DFT results

With MACE-MPA-0 (machine-learned potential), we obtain for L12 titanium trialuminide (ε_biax = +1.5% in the (001) plane) an energy relative to the unstrained structure of 3.767 meV/atom and an average of the two in-plane principal stresses (tension taken as positive) of 2.514 GPa. Calculations on L12 Pt3Sn (Pm-3m) (-1% uniaxial strain along [111]) with PET-OMAD-S (machine-learned potential) yield an energy relative to the unstrained structure of 0.949 meV/atom and a uniaxial normal stress (compression negative) of -1.902 GPa. With PBEsol, we obtain for KLiCrO4 (I-4) (+1% biaxial strain in the (001) plane) an energy relative to the unstrained structure of 0.225 meV/atom and an average of the two in-plane principal stresses (tension taken as positive) of 0.309 GPa. Calculations on YSc2Pd3 (#123) (ε_biax = -1.6% in the (001) plane) with r2SCAN (remark: doubtful) yield an energy relative to the unstrained structure of 6.081 meV/atom. Calculations on LaCN2Cl (#11) (-3.6% (001) biaxial strain, out-of-plane dimension fixed) with revTPSS yield an energy relative to the unstrained structure of 35.01 meV/atom and an average of the two in-plane principal stresses (tension taken as positive) of -10.34 GPa. With MACE-MPA-0 (machine-learned potential), we obtain for Li2RhGa (#216) (+2.4% (001) biaxial strain, out-of-plane dimension fixed) an energy relative to the unstrained structure of 7.612 meV/atom and an average of the two in-plane principal stresses (tension taken as positive) of 3.561 GPa. Calculations on Sb4TeSe3Cl4 (P3m1) (-2.4% biaxial strain in the (0001) plane, other dimensions held) with BEEF-vdW yield an energy relative to the unstrained structure of 6.088 meV/atom and an average of the two in-plane principal stresses (tension taken as positive) of -1.331 GPa. With PET-OMat-S (machine-learned potential), we obtain for ordered W1.5Mo1.5Pt (#115) (ε_biax = +1.2% in the (001) plane) an energy relative to the unstrained structure of 2.701 meV/atom and an average of the two in-plane principal stresses (tension taken as positive) of 2.220 GPa. Calculations on rutile MoO2 (P42/mnm) (-1.5% biaxial strain in the (110) plane) with PET-OMat-S (machine-learned potential) yield an energy relative to the unstrained structure of 8.971 meV/atom and an average of the two in-plane principal stresses (tension taken as positive) of -8.170 GPa. With PET-OMat-S (machine-learned potential), we obtain for Mn3Co5 (#25) (ε_biax = +3% in the (001) plane) an energy relative to the unstrained structure of 12.61 meV/atom and an average of the two in-plane principal stresses (tension taken as positive) of 6.744 GPa. With r2SCAN, we obtain for Ag6GeSO8 (I41/amd) (+1.5% shear strain between [100] and [001]) an energy relative to the unstrained structure of 0.252 meV/atom and a shearing stress of 0.408 GPa. Calculations on CoFe3Ni4 (#123) (+1.5% [100]/[001] shear strain) with PET-OMat-S (machine-learned potential) yield an energy relative to the unstrained structure of 0.947 meV/atom and a shearing stress of 1.834 GPa. Calculations on strontium nickelate (#186) (ε_biax = -1.5% in the (11-20) plane) with r2SCAN yield an energy relative to the unstrained structure of 3.846 meV/atom and an average of the two in-plane principal stresses (tension taken as positive) of -3.188 GPa. Calculations on RuAl2 (#139) (under uniaxial strain of +1% in the [110] direction) with PBEsol yield an energy relative to the unstrained structure of 1.243 meV/atom and a uniaxial normal stress (compression negative) of 2.990 GPa. With r2SCAN, we obtain for Ru5Rh (#12) (ε_biax = -2.4% in the (001) plane) (remark: doubtful) an energy relative to the unstrained structure of 32.95 meV/atom. Calculations on ordered In0.4Ga0.6As0.4Sb0.6 (#160) (+1.6% (0001) biaxial strain, out-of-plane dimension fixed) with GAM yield an energy relative to the unstrained structure of 4.104 meV/atom and an average of the two in-plane principal stresses (tension taken as positive) of 1.392 GPa. With r2SCAN+SOC, we obtain for ordered Sc0.2In0.6Al0.2N (#44) (ε_biax = +3% in the (001) plane) an energy relative to the unstrained structure of 10.24 meV/atom and an average of the two in-plane principal stresses (tension taken as positive) of 3.726 GPa. With EAM (force field), we obtain for α2-trititanium aluminide (ε_biax = -2.4% in the (10-10) plane) an energy relative to the unstrained structure of 14.44 meV/atom and an average of the two in-plane principal stresses (tension taken as positive) of -5.768 GPa. With SevenNet-l3i5 (machine-learned potential), we obtain for YCuO3 (#167) (ε_biax = +0.8% in the (0001) plane) an energy relative to the unstrained structure of 1.321 meV/atom and an average of the two in-plane principal stresses (tension taken as positive) of 2.404 GPa. Calculations on ordered CuInSe1.75S0.25 (#44) (under uniaxial strain of -1.2% in the [010] direction) with SG4 yield an energy relative to the unstrained structure of 0.698 meV/atom and a uniaxial normal stress (compression negative) of -0.771 GPa. Calculations on Zr2TaS5Te (Cm) (-1% biaxial strain in the (001) plane) with r2SCAN+D3(BJ) yield an energy relative to the unstrained structure of 2.071 meV/atom and an average of the two in-plane principal stresses (tension taken as positive) of -1.433 GPa. With PBEsol, we obtain for Al6BAs7 (#160) (+2.25% (0001) biaxial strain, out-of-plane dimension fixed) an energy relative to the unstrained structure of 11.68 meV/atom and an average of the two in-plane principal stresses (tension taken as positive) of 3.672 GPa. Calculations on calcium selenite (#14) (+1.5% (010) biaxial strain, out-of-plane dimension fixed) with PBEsol yield an energy relative to the unstrained structure of 1.974 meV/atom and an average of the two in-plane principal stresses (tension taken as positive) of 1.811 GPa. Calculations on Ag2ZnSiO4 (#7) (ε_biax = +1% in the (010) plane) with PBEsol yield an energy relative to the unstrained structure of 1.165 meV/atom and an average of the two in-plane principal stresses (tension taken as positive) of 1.590 GPa. With PBEsol, we obtain for Sr4Ni3PdIn4 (Pm) (+2% biaxial strain in the (010) plane, other dimensions held) (remark: doubtful) an energy relative to the unstrained structure of 6.490 meV/atom. With SevenNet-l3i5 (machine-learned potential), we obtain for LaPdZn (#62) (under uniaxial strain of -2% in the [001] direction) an energy relative to the unstrained structure of 0.929 meV/atom and a uniaxial normal stress (compression negative) of -0.636 GPa. With rev-vdW-DF2, we obtain for ordered Sn0.5Ge0.5Bi2Te4 (#8) (under uniaxial strain of +1.5% in the [010] direction) an energy relative to the unstrained structure of 1.006 meV/atom and a uniaxial normal stress (compression negative) of 0.669 GPa. With r2SCAN, we obtain for rutile ruthenium oxide (ε_biax = +1% in the (110) plane) (remark: doubtful) an energy relative to the unstrained structure of 4.131 meV/atom. With PET-MAD-S 1.6 (machine-learned potential), we obtain for Zr3W3C5 (Cm) (-2% biaxial strain in the (001) plane) an energy relative to the unstrained structure of 12.30 meV/atom and an average of the two in-plane principal stresses (tension taken as positive) of -8.043 GPa. With rev-vdW-DF2, we obtain for TiSn3S7Te (P3m1) (+2.4% uniaxial strain along [11-20]) an energy relative to the unstrained structure of 3.246 meV/atom and a uniaxial normal stress (compression negative) of 1.888 GPa. Calculations on BaRh3Zn2 (#191) (-3.6% (0001) biaxial strain, out-of-plane dimension fixed) with r2SCAN yield an energy relative to the unstrained structure of 42.55 meV/atom and an average of the two in-plane principal stresses (tension taken as positive) of -11.54 GPa. Calculations on Hf2TiSSe5 (P3m1) (+1% biaxial strain in the (0001) plane) with r2SCAN+D3(BJ) yield an energy relative to the unstrained structure of 1.965 meV/atom and an average of the two in-plane principal stresses (tension taken as positive) of 1.462 GPa.